Simulation summary

r2SCAN run on an O vacancy with added H near the interface of SiO2 on the polar faces of 4H-SiC, 0.7 Å into the amorphous SiO2 from interface 2, the C face, (000-1), of 4H-SiC against SiO2 (remark: one site in one model; the same calculation in HSE06 missed its lab check) finished: (+1/0) charge transition level above the VBM of 4H-SiC = 0.94 eV, (0/-1) charge transition level above the VBM of 4H-SiC = 2.28 eV